First-principles data

Crystal  Symmetry  System  Functional  Remark  Result
PH3 adsorbed on bare Ru(10-10)  -  coverage 1.09 per nm², intact  r2SCAN+rVV10  at best metastable, as a reacted form is lower in r2SCAN+rVV10  net QTAIM charge of the adsorbate 0.14 e; adsorbate-induced work-function shift, Δφ -0.57 eV
polar orthorhombic (Pca21) ZrO2 with Sr on 6.25% of the cation sites and Mo on 6.25% of the cation sites  -  zero pressure, single Zr28Sr2Mo2O64 SQS realization, uniform (no nucleation or domain walls) switching through the tetragonal phase  DFT (LDA)  not checked against measurements  energy of the polarization-reversed state with respect to the starting state, for a fixed dopant arrangement -10.9 meV per formula unit; spontaneous polarization P_s (half the switched charge along c) 53.7 μC/cm2
a-InGaZnO4 (cooling rate 270 K/ps)  -  O atom (bonded to 2 In and 1 Ga; 2.99 Å from the defect) at an O vacancy (charge +2; the missing O was bonded to 1 In and 2 Ga; nearest metals Ga at 2.0 Å, In at 2.1 Å, In at 2.8 Å, Ga at 3.0 Å and Ga at 3.1 Å)  LAK on r2SCAN geometries  such values missed their lab check; a learned potential made the glass  nuclear quadrupole coupling constant C_Q of ¹⁷O 4.58 MHz
cubic AlAs4In3  P-43m  platinum-for-aluminum substitution (Pt_{Al}), ordered phase of the alloy  r2SCAN+rVV10 with HSE06 band edges  a lower state may be missing; such peaks were too low in GaN  photoluminescence peak energy for radiative recombination of a conduction-band electron with the defect in charge state +1 0.53 eV